With HSE06@PBE, we obtain for a free-standing 2D crystal of InGaS2 (2L, θ = 180°, S-over-hollow registry) (remark: doubtful) an electron affinity of 4.6 eV.
With PBE+D3(BJ), we obtain for a free-standing 2D crystal of InSe (2L, θ = 180°, Se-over-hollow registry) an electron affinity of 4.6 eV.
With LDA, we obtain for a free-standing 2D crystal of Bi2S3 an electron affinity of 5.6 eV.
With r2SCAN+D3(BJ), we obtain for a sheet of Bi2Se2Te (two layers, parallel, Se over Te) an electron affinity of 4.7 eV.
Calculations on a free-standing 2D crystal of SnS2 (bilayer, 180° twist, S on top of S) with PBE+D3(BJ) yield an electron affinity of 5.3 eV.
Calculations on a free-standing 2D crystal of MoS2 with PBE+D3(BJ) yield an electron affinity of 4.2 eV.
Calculations on a sheet of InGaTe2 (two layers, parallel, Te over a hollow) with LDA (remark: doubtful) yield an electron affinity of 4.4 eV.
With LDA, we obtain for a free-standing 2D crystal of Ga2SeS (2L, θ = 180°, S-over-hollow registry) (remark: doubtful) an electron affinity of 4.2 eV.
With LDA, we obtain for a sheet of SbGaSe2Te (remark: doubtful) an electron affinity of 4.6 eV.
With PBE+D3, we obtain for a free-standing 2D crystal of In2S3 (bilayer, 180° twist, S on top of S) an electron affinity of 5.8 eV.
With r2SCAN+D3(BJ)-ATM, we obtain for a free-standing 2D crystal of InGaSTe (parallel bilayer, S-on-Ga stacking) (remark: doubtful) an electron affinity of 3.5 eV.
Calculations on a free-standing 2D crystal of InTe with HSE03 yield an electron affinity of 3.7 eV.
Calculations on a sheet of Bi2Te3 (two layers, parallel, Te over Te) with HSE06@PBE yield an electron affinity of 4.1 eV.
Calculations on a free-standing 2D crystal of Bi2Se3 with TPSS yield an electron affinity of 5.0 eV.
With LDA, we obtain for a free-standing 2D crystal of BiAsSe2Te (remark: doubtful) an electron affinity of 5.1 eV.
With HSE06@PBE, we obtain for a sheet of MoTe2 (two layers, parallel, Te over Te) an electron affinity of 3.5 eV.
Calculations on a free-standing 2D crystal of SnO2 (bilayer, parallel stacking, O over O) with r2SCAN+D3(BJ) yield an electron affinity of 5.7 eV.
Calculations on a free-standing 2D crystal of WSSe (2L, θ = 0°, S-over-hollow registry) with PBE+D3(BJ) (remark: doubtful) yield an electron affinity of 3.3 eV.
With HSE06@PBE, we obtain for a sheet of SiSSe (two layers, parallel, Se over S) (remark: doubtful) an electron affinity of 5.3 eV.
Calculations on a sheet of WSe2 (two layers, parallel, Se over Se) with rev-vdW-DF2 yield an electron affinity of 3.8 eV.
With rSCAN, we obtain for a free-standing 2D crystal of HfSSe (parallel bilayer, S-on-Hf stacking) (remark: doubtful) an electron affinity of 5.3 eV.
With PBE+D3(BJ), we obtain for a free-standing 2D crystal of Sb2Se2Te (remark: doubtful) an electron affinity of 4.2 eV.
Calculations on a free-standing 2D crystal of SnZnSe2 (bilayer, parallel stacking, Se over Se) with LDA (remark: doubtful) yield an electron affinity of 6.1 eV.
Calculations on a free-standing 2D crystal of SnSb2Te4 (bilayer, 180° twist, Te on top of Te) with r2SCAN yield an electron affinity of 4.2 eV.
Calculations on a sheet of MoSSe (two layers, turned 180°, Se over S) with PBE+D3(BJ) (remark: doubtful) yield an electron affinity of 5.0 eV.
Calculations on a free-standing 2D crystal of GaS (2L, θ = 180°, S-over-hollow registry) with r2SCAN+D3(BJ) yield an electron affinity of 3.8 eV.
Calculations on a free-standing 2D crystal of InS with HSE06@PBE yield an electron affinity of 4.3 eV.
Calculations on a free-standing 2D crystal of WSeTe with LDA (remark: doubtful) yield an electron affinity of 3.4 eV.
Calculations on a free-standing 2D crystal of MoSeTe with HSE06 (remark: doubtful) yield an electron affinity of 3.3 eV.
Calculations on a free-standing 2D crystal of SnZnTe2 (2L, θ = 0°, Te-over-hollow registry) with HSEsol (remark: doubtful) yield an electron affinity of 5.4 eV.
With rev-vdW-DF2, we obtain for a free-standing 2D crystal of GeC (2L, θ = 180°, C-over-hollow registry) an electron affinity of 4.0 eV.
With r2SCAN+D3(BJ), we obtain for a sheet of PbI2 (two layers, turned 180°, I over a deeper I) an electron affinity of 3.7 eV.